First-principles data

Formula & System & Theory & Remark & Initial-state oxygen 1s core-electron binding energy minus its mean value in the film without defects [eV] & O 1s BE shift (initial state only, same atom, defective minus pristine) [eV] \\
\hline
InGaZnO$_4$ with an amorphous structure & O atom (bonded to 1 In, 2 Ga and 1 Zn; to 3 In and 1 Ga without the defect; 1.86 Å from the defect) at an O vacancy holding one H (charge -1; as H on metal; the missing O was bonded to 3 In and 1 Ga; nearest metals Ga at 1.5 Å, Zn at 1.9 Å, Ga at 2.2 Å, Zn at 3.2 Å and Ga at 3.3 Å) & r2SCAN & not checked against measurements; a learned potential made the glass; metals trap two of the electrons, and in HSE06 such forms are almost never as stable as charge +1; without the cell's charged background, about 0.2 eV higher per unit of positive charge; with the core hole its sign may differ & 0.48 & 0.29 \\